Simulation summary

Calculations on a C atom (bonded to 3 H and Al; one of 3 alike) of intact adsorbed AlMe3 on a-Si$_{3}$N$_{4}$ carrying 4.3 F and 4.3 NH per square nanometre (adsorbate coverage of 0.86 per nm²) with r²SCAN ΔSCF on r²SCAN+rVV10 geometries (remark: its lab check passed, but had no case like this; one small patch, and a learned potential made the glass; the surface is metastable, as it has a lower form) yield a binding energy E$_{b}$ of the carbon 1s level with respect to the vacuum level of the surface without adsorbates (calibrated to one measured line) of 287.49 eV.
Calculations on the vacancy-beryllium pair (V$_{P}$–Be$_{In}$) in InP (charge 0, Cs symmetry, local vibrational mode: the highest of 9) with r2SCAN meta-GGA yield an ω$_{harm}$ of 558 cm⁻¹ and a harmonic wavenumber for a supercell of 64 lattice sites with single-k-point sampling of 563 cm⁻¹.
With HSE06 on r²SCAN geometries, we obtain for an H atom (neighbours Zn at 1.88 Å (which has 4 O), In at 1.89 Å (4 O); nearest O at 2.73 and 3.15 Å) at two interstitial H from a split H2 (charge 0; as one H on metal and a hydroxyl; the metals nearest to either H are Zn at 1.9 Å, In at 1.9 Å, Ga at 2.4 Å, In at 2.5 Å and Zn at 3.2 Å) in reduced-density amorphous InGaZnO$_{4}$ (ρ = 4.75 g cm⁻³) (remark: such values missed their lab check, which had only other elements; a learned potential made the glass) a ²H NMR quadrupolar coupling parameter C_Q of 0.050 MHz and an asymmetry parameter of the nuclear quadrupole interaction of 0.21.
Calculations on the reaction Co(acac)3* → Co(CH3C(O)CHC(CH2)O)(acac)2* + H* on Si-terminated CoSi2(111) precovered with 6.1 H per nm² (1.49 nm² cell, acac: acetylacetonate) with optB88-vdW//rev-vdW-DF2 (remark: the same calculation in rev-vdW-DF2 missed its lab check on clean surfaces' barriers; any barrier to entering the layer is left out) yield a TS energy vs. gas-phase reactant of -0.02 eV.
With LC-ωPBE-D3(BJ)/SMD//B3LYP-D4, we obtain for the aqueous oxidation of the Ge-H bond of Ge(SiH3)3-H (a cluster model of SiGe) by H2SO5 (3 further explicit waters, etchant at 1 mol/L, its parts already together, one-step oxidation) (remark: this method missed its lab check; B3LYP-D4 and ωB97M-V disagree, so the saddle may be misplaced; ωB97M-V's barriers for Ge and SiGe are far above those from measured etch rates) a Gibbs free energy barrier at 25 °C (largest rise from the reactants or any preceding minimum) of 138.5 kJ mol⁻¹ and a lg(k/s⁻¹) per bond from Eyring theory at 25 °C and c(preassociated etchant) = 1 mol/L of -11.5.
Calculations on aqueous [Ga(H2PO4)3(H2O)3] (octahedral, singlet, ligand bound by 3 phosphoryl O, protonated at phosphoryl O ×6; ligand, in any protonation state: phosphate) with ωB97M-V/SMD//B3LYP-D4 with 12 explicit outer waters yield a total intrinsic atomic orbital (IAO) charge on the outer waters of 0.44 e.
Calculations on Al on La's site next to a vacancy of O in hexagonal La2O3 (P-3m1) (charge +1, spin 1/2, on the O site with 6 La at a mean 2.73 Å, about Cs symmetry, nucleus: Al with 4 O at 1.80 to 1.81 Å, part of the defect, 6.01 Å from the atom with the most spin) with HSE06 hybrid DFT yield a ²⁷Al C$_{Q}$ of 8.25 MHz, a nuclear quadrupole coupling asymmetry η of 0.07 and a spin-up minus spin-down electron count in the atom's Voronoi cell of 0.005 electrons.
With r²SCAN+rVV10, we obtain for the ligand transfer F* + BBr3 → Br* + BFBr2, which hands Br to a top Hf atom (originally bonded to 6 F) on HfF$_{4}$ in amorphous form (periodic surface cell, 1.39 nm² in area) (remark: one site of one small amorphous model) a ΔZPE‡ (relative to the start of the reaction path) of -0.01 eV, a zero-point vibrational energy correction to the TS energy, with separated reactants as the zero of energy of 0.00 eV, a zero-point vibrational energy correction to the adsorption energy before reaction of 0.04 eV and a zero-point energy correction to the reaction energy, from separated reactants to separated products of 0.02 eV.
Calculations on an O atom (bonded to 2 Ga and 2 Zn; 3.50 Å from the defect) at an O vacancy (charge +2; the missing O was bonded to 2 Ga and 1 Zn; nearest metals Ga at 2.5 Å, Zn at 2.7 Å, Ga at 2.7 Å, Ga at 2.9 Å and Ga at 3.1 Å) in non-crystalline In–Ga–Zn oxide with [In]:[Ga]:[Zn] = 1:2:1 with LAK on r²SCAN geometries (remark: such values missed their lab check; a learned potential made the glass) yield a ¹⁷O QCC (C_Q) of -2.89 MHz.
Calculations on a calcium dopant on an yttrium site (Ca$_{Y}$) in bixbyite Y$_{2}$O$_{3}$ (charge 0, spin 1/2, on the Y site with 6 O at a mean 2.28 Å, about C1 symmetry, nucleus: O with 4 Y at 2.22 to 2.37 Å, 2.99 Å from the atom with the most spin) with HSE06 hybrid DFT (remark: a lower, rearranged state exists) yield a ¹⁷O principal hyperfine coupling constant (smallest in magnitude) of 0.21 MHz, a ¹⁷O principal hyperfine coupling constant (middle by magnitude) of 0.39 MHz, a ¹⁷O principal hyperfine coupling constant (largest in magnitude) of -19.3 MHz and a core-polarization contribution to the ¹⁷O isotropic hyperfine coupling constant of 5.42 MHz.
Calculations on the bimolecular gas-phase exchange HfCl$_{4}$ + In(CH$_{3}$)$_{3}$ → Hf(CH$_{3}$)Cl$_{3}$ + In(CH$_{3}$)$_{2}$Cl with PBE0-D3(BJ)//ωB97X-D3(BJ) (remark: not checked against measurements) yield a H(products) − H(reactants) at 298 K of 20.4 kJ mol⁻¹.
With r2SCAN meta-GGA, we obtain for an As vacancy near the interface of Al2O3 on In-terminated InAs(001) (2.0 Å into the InAs from interface 1, the upper cation-terminated (001) face of InAs against Al2O3, at a site bonded to 4 In) (remark: one site in one model; one charge is only metastable; includes a wider rearrangement of the stack; the defect moves or rebonds away from this site; the same calculation in HSE06 missed its lab check) a (-1/-2) charge transition level above the VBM of InAs of 1.58 eV.
With HSE06 hybrid DFT, we obtain for the vacancy-silver pair (V$_{Zn}$–Ag$_{Zn}$) in zinc-blende ZnS (F$\bar{4}$3m) (lowest-energy configuration for each charge state) (remark: not checked against measurements) a formation energy change ΔE$_{form}$ at the VBM for defect charge -2 and a -1.5% hydrostatic change in cell volume of -10 meV, a formation energy change ΔE$_{form}$ at the VBM for defect charge -2 and a +1.5% hydrostatic change in cell volume of -10 meV, a strain-induced change in formation energy of the defect in charge state -2 with the Fermi level at the valence band maximum, most favourable orientation, (001) biaxial strain of -2% of -203 meV, a strain-induced change in formation energy of the defect in charge state -2 with the Fermi level at the valence band maximum, most favourable orientation, (001) biaxial strain of +2% of -246 meV, a strain-induced shift in formation energy for the lowest-energy defect orientation, uniaxial stress along [110], -1% strain, q = -2, E$_{F}$ = E$_{VBM}$ of -122 meV and a strain-induced shift in formation energy for the lowest-energy defect orientation, uniaxial stress along [110], +1% strain, q = -2, E$_{F}$ = E$_{VBM}$ of -64 meV.
Calculations on S on As's site next to interstitial H in CuAu-I ordered InGaAs2 (P-4m2) (an ordered alloy, in its lowest form at each charge) with r2SCAN meta-GGA (remark: not checked against measurements) yield a P$_{min}$ (q = 0), lowest principal value of the elastic dipole tensor P$_{ij}$ (P > 0 for expansion) of 0.1 eV, a middle principal value of the elastic dipole tensor P$_{ij}$ at q = 0 (positive = expands the crystal) of 0.1 eV and a largest principal value of the elastic dipole tensor in charge state 0 (positive for lattice expansion) of 5.3 eV.
Calculations on the reaction Si-Si + HCl → Si-Cl + H-Si of one molecule with one Si-Si bond in amorphous SiOₓ with x = 1.5 (modelled as Si44O66) (at one 2.38 Å bond picked for a low transition state, with the attacked Si bonded to 3 O and 1 Si, and the leaving Si to 2 O and 2 Si at angles of 108°, 108° and 115° to the bond) with PBE0-D3(BJ) on r²SCAN+rVV10 geometries (remark: not checked against measurements; the glass is a bond-switching model) yield an encounter complex energy relative to the infinitely separated molecule and glass of -0.37 eV.
With r²SCAN+rVV10, we obtain for the band of the symmetric C-H stretch of CH3 bonded to C (3 modes per cell) at the reacting site after the step O-HfCl3* + tBuOH → O-HfCl2(OtBu)* + HCl (earlier: HfCl4 binds at O-H and loses Cl as HCl) on α-cristobalite SiO$_{2}$(101) with a single-silanol density of 4.9 nm⁻² (computational cell 1.6 nm² in area) (remark: the product may have lower forms) a mean length of the bonds involved in the stretch of 1.094 Å and a longitudinal Cartesian force constant between the bonded atoms of 29.7 eV/Å².
With r²SCAN on HSE06 geometries, we obtain for an antimony dopant on a nitrogen site (Sb$_{N}$) in AlN (charge +1, spin 1/2, about C3v symmetry, nucleus: Al with 4 N at 1.87 to 2.12 Å, 1 Sb at 2.55 Å and 3 Al at 2.61 Å, 2.55 Å from the atom with the most spin) (remark: the isotropic part lacks core polarization) an isotropic hyperfine parameter a for ²⁷Al of -25.6 MHz and a ²⁷Al anisotropic hyperfine constant b (A∥ = a + 2b) of 8.23 MHz.
Calculations on the product complex of the gas-phase ligand exchange Co(Me-amd)2 + AlCl3 → Co(Me-amd)Cl + Al(Me-amd)Cl2 (quartet; Me-amd: N,N'-dimethylacetamidinate) with ωB97M-V//ωB97X-D3(BJ) (remark: not checked against measurements) yield an enthalpy relative to the separated reactants at 298 K of -279.0 kJ mol⁻¹.
With rev-vdW-DF2, we obtain for HCHO on Ru(0001) precovered with C10H14 (p-cymene) at 0.6 per nm² (1.59 nm² cell, cymene: p-cymene) (remark: this method missed its lab check on clean surfaces; the clean surface's cell may differ in width) a change in adsorbate binding energy from the clean surface (positive = weakened, negative = strengthened) of -0.06 eV.
With r²SCAN+rVV10, we obtain for the band of the N-H stretch of NH bonded to three Ta (12 modes per cell) on θ-TaN(0001), with a full layer of NH in the places of the next N (computational cell 0.9 nm² in area) (remark: such values missed their lab check in r2SCAN+rVV10; an idealized termination) an intensity-weighted ⟨ν̃_harm⟩ of 3507 cm⁻¹, a band position with Morse anharmonic correction of 3335 cm⁻¹ and a harmonic wavenumber ν̃ of the deuterated analogue (D instead of H) of 2567 cm⁻¹.
Calculations on the reaction GaCl(g) + H* → GaHCl* (insertion in a surface bond) at a surface N atom on H-covered InN(000$\bar{1}$) surface (0.75 ML H coverage, 1.30 nm² surface cell) with r²SCAN+rVV10 (remark: not checked against measurements) yield a ΔE$_{ads}$ before reaction (negative if bound) of -1.81 eV and an E$_{rxn}$ (product vs. separated reactants) of -0.95 eV.
With RPBE + a Boltzmann size-effect model, we obtain for Ta3B4 (Immm) (averaged over orientations, single crystal with fully diffuse surfaces) (remark: not checked against measurements; its bulk resistivity comes from a calculation that missed its lab check) an electrical resistivity at T = 295 K for a square cross-section interconnect line with 5 nm width of 31.6 μΩ·cm, an electrical resistivity at T = 295 K for a square cross-section interconnect line with 10 nm width of 20.9 μΩ·cm, an electrical resistivity at T = 295 K for a square cross-section interconnect line with 20 nm width of 15.5 μΩ·cm and an electrical resistivity at T = 295 K for a square cross-section interconnect line with 50 nm width of 12.3 μΩ·cm.
Calculations on a Ga atom (bonded to 4 O; 3.37 Å from the defect) at interstitial H (charge -1; as a hydroxyl; nearest metals Ga at 2.3 Å, Zn at 2.4 Å, Zn at 2.6 Å, Zn at 2.7 Å and Zn at 2.9 Å) in amorphous oxide of Ga and Zn in the atomic ratio 1:1 with LAK on r²SCAN geometries (remark: such values missed their lab check; a learned potential made the glass; metals trap two of the electrons; the sign means little, as η is near 1) yield a ⁷¹Ga quadrupole coupling constant (C_Q) of 8.4 MHz.
Calculations on an O atom (neighbours Zn at 1.98 Å (which has 4 O), In at 2.12 Å (5 O), In at 2.21 Å (4 O); 3.75 Å from the defect) at an O vacancy holding one H (charge -1; as H on metal; the missing O was bonded to 3 In and 1 Zn; nearest metals In at 2.2 Å, In at 2.2 Å, Zn at 2.3 Å, In at 2.3 Å and In at 3.1 Å) in amorphous In-Zn oxide (In:Zn = 1:2) with HSE06 ΔSCF on r²SCAN geometries (remark: not checked against measurements; a learned potential made the glass; it may ionize in a larger cell; metals trap two of the electrons, and in HSE06 such forms are almost never as stable as charge +1; without the cell's charged background, about 0.2 eV higher per unit of positive charge) yield an O 1s core-level binding energy shift relative to the O average in the defect-free film of -1.10 eV.
With transition-state theory on RPBE with PBEsol's prefactor, we obtain for one adsorbed tin atom at a step with a triangular microfacet (B type) on the (111) surface of platinum (remark: the same calculation in r2SCAN+rVV10 missed its lab check on barriers; the program warned about an electronic state) a periphery-diffusion hopping rate per path along the foot of the step at 25 °C of 1.1e+07 s⁻¹, a periphery-diffusion hopping rate per path along the foot of the step at 100 °C of 1.2e+08 s⁻¹, a periphery-diffusion hopping rate per path along the foot of the step at 250 °C of 1.8e+09 s⁻¹ and a periphery-diffusion hopping rate per path along the foot of the step at 400 °C of 7.9e+09 s⁻¹.
With HISS, we obtain for a W vacancy near the interface of amorphous Al2O3 on monolayer WSe2 (3.2 Å into the monolayer WSe2 from interface 2, at a site bonded to 6 Se, Fermi level at the VBM of monolayer WSe2, against bcc W) (remark: one site in one model; includes a wider rearrangement of the stack; the carrier is trapped on other atoms nearby; not converged with the cell's size; a broken-symmetry spin state; a hybrid's energy for a metal is a doubtful reference; not checked against measurements) an E^f (q = -3) of 8.63 eV.
With harmonic transition-state theory on optB88-vdW//rev-vdW-DF2, we obtain for the decomposition of surface-bound CH$_{3}$CHCH to surface-bound CH$_{2}$CHCH and hydrogen adatom on Rh(100) (remark: the same calculation in rev-vdW-DF2 missed its lab check on barriers) a log10 of the forward rate coefficient in s⁻¹ at 200 °C of 9.9, a log10 of the forward rate coefficient in s⁻¹ at 300 °C of 10.4, a log10 of the forward rate coefficient in s⁻¹ at 400 °C of 10.7 and a 300 °C reverse rate constant per site at unit coverages, log10(k/s⁻¹) of 6.9.
Calculations on the reaction Al* + 3 F* + 2 N2H4(g) → Al vacancy + AlF3(N2H4)2(g) at a top Al atom (originally bonded to 5 F) on α-AlF3(01-12) at its fivefold site (1.92 nm² cell) with HSE06-D3(BJ)//r²SCAN+rVV10 (remark: not checked against measurements) yield an overall reaction energy per atom removed of 2.42 eV.
With LC-ωPBE-D3(BJ)/SMD//B3LYP-D4 with no outer waters, we obtain for the aqueous conversion of [SiO2(C6H5O3)(OH)]²⁻ (tetrahedral, singlet, ligand bound by 1 phenolic O) to [Si(C6H5O3)(OH)5]²⁻ (octahedral, singlet, ligand bound by 1 phenolic O) (balanced by liquid water; ligand, in any protonation state: maltolate) (remark: not checked against measurements) a standard Gibbs free energy change at 25 °C of 31.1 kJ mol⁻¹.
With DFT (PBEsol), we obtain for polar orthorhombic (Pca21) HfO2 with Ca on 6.25% of the cation sites and Ta on 12.5% of the cation sites (stress-free, one quasi-random Hf26Ta4Ca2O64 cell, uniform polarization reversal through the tetragonal structure) (remark: the same calculation in r2SCAN+rVV10 missed its lab check; real films switch at far lower fields) an ideal coercive field from the steepest point of the switching energy profile, forward of 12.9 MV/cm and an intrinsic switching field from the maximum slope of the energy path, backward of 16.7 MV/cm.
With detailed balance with unit sticking on r²SCAN+rVV10//rev-vdW-DF2, we obtain for Ni(PF$_{3}$)$_{4}$ adsorption on Ni-terminated δ-Ni$_{2}$Si(100), axes ordered b < a < c (remark: the same calculation in rev-vdW-DF2 missed its lab check on binding energies; some starts fell apart, so it may be short-lived) a log10 k$_{des}$(200 °C) in s⁻¹ of 9.0, a log10 k$_{des}$(300 °C) in s⁻¹ of 10.4 and a log10 k$_{des}$(400 °C) in s⁻¹ of 11.3.
Calculations on an osmium dopant on an aluminum site (Os$_{Al}$) in CuAl$_{2}$ (I4/mcm) with r2SCAN meta-GGA (remark: not checked against measurements) yield a solution energy of Os relative to bulk Os and bulk Al of 0.55 eV.